DFT results

Compound; Symmetry; System; Theory; Remark; Result
ScWN3; P2_1/m; -; r²SCAN; -; "mean Sc on-site force constant 190 N/m; mean W on-site force constant 694 N/m; mean N on-site force constant 291 N/m"
PbLa3VO8; Cmcm; at 300 K; r²SCAN; -; "a-axis lattice thermal conductivity of a single 100 nm grain 2.4 W/(m K); b-axis κ_ph within one 100 nm crystallite 0.97 W/(m K); lattice thermal conductivity κ_L of an individual 100 nm crystallite along the c axis 2.2 W/(m K)"
InBi (indium monobismuthide); P4/nmm; -; r2SCAN+rVV10; -; "percent a-axis strain at 1% volumetric strain 0.09; axial strain ε_c (%) at a volume strain of 1% 0.81"
Au2SeS; Cm; electrons in the conduction band; r2SCAN+SOC; The undoped crystal's own electrons and holes change the coefficient by 10 μV/K or more up to 10¹⁸ per cm³ at 300 K, up to 10¹⁹ at 600 K and up to 10²⁰ at 900 K, and the second set's often at heavier doping and lower temperature too. Those values hang on the gap, and on giving electrons and holes the same relaxation time. r2SCAN usually makes a gap too narrow. HSE06 gives these bands a gap of 0.55 eV; "Seebeck coefficient S at T = 600 K and doping concentration 1e+18 cm⁻³ -138 uV/K; Seebeck coefficient S at T = 600 K and doping concentration 1e+19 cm⁻³ -233 uV/K; Seebeck coefficient S at T = 600 K and doping concentration 1e+20 cm⁻³ -161 uV/K; Seebeck coefficient S at T = 600 K and doping concentration 1e+21 cm⁻³ -47 uV/K"
ZnGa2Te4 (zinc gallium telluride); P-42m; -; HSE06+SOC; -; "thermopower S (undoped, a direction, 600 K) -361 uV/K; thermopower S (undoped, a direction, 900 K) -259 uV/K; intrinsic c-axis thermopower at 600 K -500 uV/K; intrinsic c-axis thermopower at 900 K -341 uV/K"
MgZnTe2; I-42d; -; r²SCAN; -; "electron-phonon contribution to the band gap temperature coefficient at room temperature (fixed lattice) -0.55 meV/K; electron-phonon zero-point renormalization of the band gap (fixed lattice) -66 meV; electron-phonon renormalization of the band gap at room temperature (fixed lattice) -195 meV"
LaCoF5; C2/c; -; r2SCAN+U; without LO-TO splitting; highest phonon wavenumber at q = 0 (without LO–TO splitting) 511 cm^-1
Ni2PdF8; C2/m; for T = 300 K; r2SCAN+U; -; "κ_lat 5.3 W/(m K); κ_L (isotopically pure) 5.3 W/(m K); lattice thermal conductivity including grain-boundary scattering (100 nm grains) 3.6 W/(m K); lattice contribution to the thermal diffusivity 1.8 mm²/s; isochoric volumetric heat capacity 2.94 MJ/(m³ K); specific-heat-weighted anharmonic phonon linewidth in percent of frequency 3.2"